At the r2SCAN+rVV10 level, the ligand transfer F* + In(CH3)3 → CH3* + InF(CH3)2, which hands CH3 to a top Zn atom (originally bonded to 4 F and 1 O) on fluorinated wurtzite ZnO(10-10) with 11.9 F/nm² (surface area of 1.34 nm² per cell) (remark: the surface is metastable, as it has a lower form) shows a C-Zn separation at the saddle point (bond formed in the reaction) of 2.66 angstrom, an In-F separation at the saddle point (bond formed in the reaction) of 2.35 angstrom, a r(In-C) at the TS, bond broken of 2.24 angstrom, a F-Zn interatomic distance at the saddle point, shorter of two bonds the reaction breaks of 1.98 angstrom, a r‡(F-Zn), longer of two cleaved bonds of 2.00 angstrom and a lower bound for the TS imaginary mode (magnitude) of 57 cm⁻¹.